First-principles data

* intermetallic IrPtSn4 [P4/mmm, tetragonal]: DFT-LDA (remark: doubtful: it includes the strain energy of another functional's geometry) formation energy from the elements -0.40 eV/atom
* cesium gold bromide (Cs4AuBr3) [Cmmm, orthorhombic]: r²SCAN+D4 formation energy from the elements -1.67 eV/atom
* Zr5In3 [Cmmm]: AM05 (remark: doubtful: it includes the strain energy of another functional's geometry) formation energy from the elements -0.29 eV/atom
* intermetallic Au2MgZn [P4/mmm, tetragonal]: r²SCAN formation energy from the elements -0.42 eV/atom
* cadmium mercury sulfide (Cd4HgS5) [R3m, rhombohedral]: GGA-PBEsol formation energy from the elements -0.55 eV/atom
* magnesium tin telluride (Mg3SnTe4) [R-3m, rhombohedral]: GGA-PBEsol formation energy from the elements -0.68 eV/atom
* Fe3Se [Cmcm]: DFT-LDA (remark: doubtful: it includes the strain energy of another functional's geometry) formation energy from the elements 0.31 eV/atom
* intermetallic YNi3Zn2 [P6/mmm, hexagonal]: MACE-MPA-0 (machine-learned potential) formation energy from the elements -0.37 eV/atom